DFT results

Crystal, Space group, System, Method, Volume [Å³/atom]
VNbO₅, "P4/nmm, #129", +1.5% [100] uniaxial strain, PET-OMAD-S+D3(BJ) (machine-learned potential), 12.8